compound  space group  system  functional  remark  result
amorphous SiO2 surface with an F coverage of 4.1 nm⁻²  -  ligand transfer F* + Al(C2H5)3 → C2H5* + AlF(C2H5)2, which hands C2H5 to a top Si atom (originally bonded to 3 O and 1 F), A = 1.45 nm² per surface cell  rev-vdW-DF2//r2SCAN+rVV10  r2SCAN+rVV10 missed its lab check on barriers; a higher saddle may lie on the way; one patch of a glass that a learned potential made; the surface is metastable, as it has a lower form  activation barrier relative to the adsorbed state 0.86 eV; transition-state energy vs. reactants at infinite separation 0.28 eV; reverse activation barrier relative to the adsorbed products 1.38 eV
hydroxylated α-Al2O3(0001) with 15.3 bridging OH/nm²  -  reaction O-H* + AlMe3 → O-AlMe2* + CH4 (first ligand exchange), lateral cell area of 1.37 nm²  HSE06-D3(BJ)//r2SCAN+rVV10  not checked against measurements  E(separated products, best site found) − E(separated reactants) -2.74 eV
polar orthorhombic Hf0.5Zr0.5O2 (space group 29) with cation-site Sr at 6.25% and compensating O vacancies on 3.12% of the O sublattice  -  Hf15Zr15Sr2O62 SQS (one configuration), (111) film strained biaxially by -2%, collective polarization reversal with role reversal of polar and spacer layers  r²SCAN  not checked against measurements  ferroelectric switching energy barrier 67.6 meV per formula unit; energy of the switched state relative to the initial state, with the dopant sites unchanged 65.3 meV per formula unit; spontaneous polarisation along c, taken as half the switched charge 44.7 μC/cm2
gas-phase dissociative electron attachment e⁻ + AsMe2(OSiMe3) → AsMe(OSiMe3)⁻ + CH3  -  -  ωB97M-V//ωB97X-D3(BJ)  not checked against measurements  0 K thermochemical limit for the reaction 1.82 eV
TiTaN2  I41/amd  Au on N's site, an ordered alloy  r²SCAN  -  partial charge on gold from Bader analysis -1.05 e; Au site moment, m(Au) 0 Bohr magnetons; trace of the relaxation volume tensor 17.5 Å3; shortest gold-titanium distance 2.38 angstrom; shortest gold-tantalum distance 2.48 angstrom; shortest gold-nitrogen distance 2.91 angstrom
amorphous Ga-Zn mixed oxide with a molar Ga-to-Zn ratio of 1:5  -  Zn atom (bonded to 4 O; 2.33 Å from the defect) at an O vacancy holding two H (charge +2; as one H on metal and a hydroxyl; the missing O was bonded to 4 Zn; nearest metals Zn at 1.9 Å, Zn at 1.9 Å, Zn at 2.3 Å, Zn at 2.9 Å and Zn at 3.1 Å)  LAK on r2SCAN geometries  such values missed their lab check; a learned potential made the glass  ⁶⁷Zn quadrupolar coupling constant C_Q 25.2 MHz
tetragonal SrTiO3  I4/mcm  Mo on Ti's site, charge 0, spin 1, about C4h symmetry, nucleus: Mo with 6 O at 1.96 to 2.02 Å, part of the defect and with the most spin  DD-PBE0 on HSE06 geometries  transition-metal guests' couplings missed their lab check; some of the distortion may be the host's own; the orbital term is left out, and may be large  a_iso for molybdenum-95 71.5 MHz; anisotropic ⁹⁵Mo hyperfine constant b (A∥ = a + 2b) -13.4 MHz
an extra Rh atom in amorphous silicon oxycarbide with 9% C and no H  -  charge +3, Fermi level at mid-gap, mean over cells' lowest sites  r2SCAN+rVV10 on r2SCAN geometries  not checked against measurements; the glass is a bond-switching model  solution energy referenced to bulk Rh 8.79 eV; solution energy with a gas-phase Rh atom as reference 3.00 eV
encounter complex of RhCl3 and CH3C(O)OH in the gas-phase protolysis yielding Rh(CH3C(O)O)Cl2 and HCl  -  S = 0  ωB97M-V//ωB97X-D3(BJ)  not checked against measurements; a ground state's spin is unsure  enthalpy change from the free reactants at 298 K -124.3 kJ/mol
clean Co(0001) surface  -  O atom (bonded to C, and to 2 Co of the surface) of intact adsorbed tricarbonyl(1,3-cyclohexadiene)ruthenium, adsorbed at an areal density of 1.19/nm²  r2SCAN+rVV10  -  length of the O–C bond 1.25 angstrom; shortest O–Co_surf bond distance 2.18 angstrom; maximum bond length r_max(O–Co_surf) 2.20 angstrom; z − z(top heavy atom of the adsorbate-free surface) 1.9 angstrom
diffusion of the pair of substitutional C and a vacancy on N sites along the Σ5 (310)[001] symmetric tilt grain boundary in rock-salt TiN  -  -  PBEsol  not checked against measurements  segregation energy relative to the same defect in bulk TiN (negative = favourable) -0.47 eV
amorphous HfO2 surface at a coverage of 6.7 OH per nm²  -  surface Hf atom (bonded to 6 O, and to N of the adsorbate; 3.0 Å below the adsorbate-free surface's top heavy atom) beside the adsorbed product of the step O-H* + ZrCp(NMe2)3 → O-Zr(C5H5)(NMe2)2* + HNMe2, adsorbed at an areal density of 0.84/nm²  r2SCAN on r2SCAN+rVV10 geometries  one small patch, and a learned potential made the glass; the product may have lower forms  initial-state Bader charge of Hf (no core hole) 2.67 e; Q_Bader of Hf (final state, incl. core-hole charge) 2.78 e
polar orthorhombic ZrO2 (space group 29) with cation-site La at 6.25% and compensating O vacancies on 1.56% of the O sublattice  -  (111) film, -2% epitaxial strain, one Zr30La2O63 SQS supercell  r2SCAN+rVV10  -  average in-plane normal stress, (σ1 + σ2)/2, tension positive -7.0 GPa
RhSi  Pnma, #62  vacancy-mediated La diffusion, Si sublattice, paired with V_Si, lattice parameters b < a < c  RPBE on r2SCAN geometries  the same calculation in r2SCAN missed its lab check; may not be converged with the cell's size  activation energy of diffusion at a fixed vacancy concentration 0.11 eV
fluorine-terminated anatase TiO2(101) with 5.2 terminal and 5.2 bridging F atoms per square nanometre  -  O atom (bonded to C, and to Ti of the surface) of intact adsorbed acetic acid, adsorbed at an areal density of 0.86/nm²  PBEsol ΔSCF on r2SCAN+rVV10 geometries  its lab check passed, but had no case like this  O 1s core ionization energy (relative to the vacuum level of the surface with no adsorbate, calibrated using one experimental peak) 538.98 eV; O 1s core-level shift with respect to the substrate line 1.73 eV
amorphous In-Ga oxide (In:Ga = 1:5)  -  O atom (bonded to 3 Ga; 1.93 Å from the defect) at an O vacancy (charge 0; the missing O was bonded to 2 In and 2 Ga; nearest metals Ga at 1.0 Å, Ga at 2.2 Å, In at 2.2 Å, In at 2.8 Å and Ga at 3.2 Å)  HSE06 on r2SCAN geometries  such values missed their lab check; a learned potential made the glass  C_Q(¹⁷O) 5.86 MHz